Computed values

[DFT (r2SCAN)] amorphous indium gallium oxide with an atomic In:Ga ratio of 1:1, Ga atom (bonded to 5 O; 2.50 Å from the defect) at interstitial H (charge +1; as a hydroxyl; nearest metals In at 2.4 Å, Ga at 2.4 Å, Ga at 2.5 Å, In at 2.6 Å and In at 3.8 Å) (remark: such values missed their lab check; a learned potential made the glass): quadrupole coupling C_Q of ⁷¹Ga = 11.5 MHz, field-gradient asymmetry η = 0.66
[PBEsol on r2SCAN geometries] Si(111)-CH3 with 100 % atop coverage of the top Si atoms, one impact of a neutral 50 eV Ar atom, impinging along the normal, aimed 0.1 Å from the highest Si, with the line 0.96 Å from an H atom 2.3 Å over the top and 0.99 Å from an H atom 2.3 Å over the top, surface at 0 K (remark: not checked against measurements; a longer run might end differently; one trajectory, not a mean): lasting energy change (of the relaxed slab holding the Ar and whatever left it, at rest, over the untouched slab and the free projectile) = 10.77 eV
[r2SCAN+rVV10] fluorinated alpha-Al2O3(0001), 10.2 F/nm², ligand transfer F* + GeCl4 → Cl* + GeFCl3, which hands Cl to a top Al atom (originally bonded to 2 O and 2 F), A = 1.37 nm² per surface cell (remark: the starting site has a lower form): zero-point correction to the activation barrier (from the adsorbed state) = 0.00 eV, zero-point correction to the transition-state energy (relative to the separated reactants) = 0.01 eV, zero-point correction to the adsorption energy before reaction = 0.01 eV, zero-point correction to the reaction energy (from the separated reactants to the separated products) = 0.00 eV
[rev-vdW-DF2 on r2SCAN+rVV10 geometries] one Cd atom on free-standing monolayer GaS with one S vacancy in the upper face (remark: the same calculation in r2SCAN+rVV10 missed its lab check): energy relative to the free atom (at the transition state for passing through) = 1.83 eV, energy relative to an adatom on the pristine sheet (at the transition state for passing through) = 1.94 eV
[TASK on r2SCAN geometries] ZnO (P63mc) with P on 1.39% of the Zn sites (5.9×10²⁰ cm⁻³), periodic array of neutral dopants, at the undoped r2SCAN lattice, site symmetry 3m, no spin-orbit coupling (remark: the same calculation in HSE06 missed its lab check): optical effective mass of the electrons = 0.509 m_e, unscreened plasma energy = 2.19 eV
[RPBE on rev-vdW-DF2 geometries] one Hf atom on free-standing monolayer 1H-TaS2 with O in place of one S of the upper face (remark: the same calculation in r2SCAN+rVV10 missed its lab check): binding energy (at its deepest site, against the free atom, positive if bound) = 6.80 eV, energy relative to the free atom (at the transition state for passing through) = -3.92 eV, energy relative to an adatom on the pristine sheet (at its deepest site) = -0.50 eV, energy relative to an adatom on the pristine sheet (at the transition state for passing through) = 2.38 eV
[ωB97M-V//ωB97X-D3(BJ)] WOCl4 + CH3SH → WO(CH3S)Cl3 + HCl (gas-phase protonolysis) (remark: this method missed its lab check on transition metals' reaction enthalpies): reaction enthalpy at 298 K = 12.5 kJ/mol, Gibbs energy of reaction at 100 °C and 1 bar = 18.2 kJ/mol, Gibbs energy of reaction at 200 °C and 1 bar = 20.0 kJ/mol, Gibbs energy of reaction at 300 °C and 1 bar = 21.6 kJ/mol, Gibbs energy of reaction at 400 °C and 1 bar = 23.2 kJ/mol
[LAK on r2SCAN geometries] amorphous In-Ga-Zn oxide (In:Ga:Zn = 1:4:1), O atom (bonded to 1 In and 2 Ga; 3.98 Å from the defect) at an O vacancy holding one H (charge -1; as H on metal; the missing O was bonded to 1 In and 3 Ga; nearest metals Ga at 1.8 Å, Ga at 2.0 Å, In at 2.5 Å, Ga at 2.5 Å and Ga at 3.1 Å) (remark: such values missed their lab check; a learned potential made the glass; metals trap two of the electrons, and in HSE06 such forms are almost never as stable as charge +1): quadrupole coupling C_Q of ¹⁷O = 4.61 MHz
[hybrid DFT (HSE06)] rhombohedral perovskite LaAlO3, pair made of oxygen-site nitrogen and lanthanum-site calcium, charge-state-specific ground-state geometry (remark: rough, as the host's stress is far from linear; the supercell may bias an open shell's anisotropy; depends on the cell's size; it may have changed its form; not checked against measurements): transition level above the valence band top at +1% strain under uniaxial stress along [100] in the most favourable orientation (+3/+2) = 1.217 eV
[r2SCAN-D4/SMD//B3LYP-D4] reaction of the HF2⁻ anion with MoO2(OH)–OMoO2OH (model compound for MoO3) that cleaves the Mo–O linkage in water, 2 added explicit waters, c(etchant) = 1 mol/L, via initial addition of the new group to the metal (remark: this method missed its lab check; the change with temperature is unreliable; the metal has fewer neighbors than in many solids, so may react far more easily than its film; the metal may hold too few waters; ωB97M-V's barriers on metals are below measured ones; forms with a further bridge, which can be much lower, were left out): log10 of the Eyring rate per bond in s⁻¹ (80 °C, 1 mol/L of etchant) = 8.6
[r2SCAN+rVV10] a-InGaZnO4 surface at a coverage of 6.9 OH/nm², band of the bend of OH bonded to Ga and W (mixed with the W-F stretch of F bonded to W; the lower in wavenumber of 2 such; one mode per cell) at the reacting site before the step O-H* + O-WF5* → (O)2WF4* + HF (earlier: WF6 binds at O-H and loses F as HF), A_cell = 1.2 nm² (remark: such values missed their lab check in r2SCAN+rVV10; one small patch, and a learned potential made the glass): harmonic wavenumber = 700 cm-1
[LAK on r2SCAN geometries] a-In2O3, In atom (with a share of the trapped electrons; neighbours O at 2.07, 2.11, 2.26 and 2.28 Å; nearest metal In at 3.14 Å; 1.95 Å from the defect) at an O vacancy (charge 0; the missing O was bonded to 4 In; nearest metals In at 2.0 Å, In at 2.2 Å, In at 2.5 Å, In at 2.5 Å and In at 3.4 Å) (remark: such values missed their lab check, which had only other elements; a learned potential made the glass; it may ionize in a larger cell): quadrupole coupling C_Q of ¹¹⁵In = -197 MHz, field-gradient asymmetry η = 0.42
[DD-PBE0 on HSE06 geometries] wurtzite GaN (P63mc), pair made of gallium-site lithium and gallium-site aluminum, charge -1, spin 1/2, about C1 symmetry, nucleus: N with 4 Ga at 1.95 to 1.96 Å, 2.99 Å from the atom with the most spin, the lower in isotropic coupling's size of 2 such: isotropic ¹⁴N hyperfine coupling a = 3.58 MHz, axial ¹⁴N hyperfine coupling b (A∥ = a + 2b) = 2.58 MHz, quadrupole coupling eQVzz/h of ¹⁴N = 0.21 MHz, net spin on the atom (in its Voronoi cell) = 0.045 electrons
[a mean-field microkinetic model on rev-vdW-DF2 (worse than guessing on published processes)] Mo deposition on an Mo(110) substrate by thermal ALD with sequential exposures to Mo(CO)6 and then CH3OH, doses: 10 Pa for 2 s then 100 Pa for 10 s, with 5 s purges (remark: this model missed its lab check; the model has no sink for the precursor's carbon, so any that stays limits growth; saturation is unsure, as dense layers rebuild the surface; unlimited, CVD-like growth from an endless supply of gas, with solid C favoured): net Mo growth per cycle (200 °C) = 60 atoms/nm²
[PBEsol on HSE06 geometries] m-HfO2, pair made of hafnium-site yttrium and oxygen-site fluorine, charge +1, spin 1/2, on the O site with 3 Hf at a mean 2.08 Å, about C1 symmetry, nucleus: Hf with 7 O at 2.04 to 2.25 Å, 3.49 Å from the atom with the most spin (remark: the isotropic part lacks core polarization): isotropic ¹⁷⁷Hf hyperfine coupling a = -5.22 MHz, axial ¹⁷⁷Hf hyperfine coupling b (A∥ = a + 2b) = 0.09 MHz
[LC-ωPBE-D3(BJ)/SMD//B3LYP-D4] aqueous cleavage of the Si-N bond of Si(OPO(OH)2)(OH)2-NHSiH3 (a cluster model of nitride in phosphoric acid) by OH⁻ with N(CH3)4⁺, 3 more waters included explicitly, 1 mol dm⁻³ etchant with its components already associated, proceeds associatively (remark: this method missed its lab check; ωB97M-V's Si-N barriers are far below those from measured etch rates): Gibbs energy barrier at 25 °C (largest rise from the reactants or any minimum reached first) = 59.7 kJ/mol, log10 of the Eyring rate per bond in s⁻¹ (25 °C, 1 mol/L of preassociated etchant) = 2.3